First-principles data

At the DFT (PBEsol) level, BiCuTeSe (R3m) shows an elastic shear modulus of 18 GPa and an elastic modulus of 48 GPa.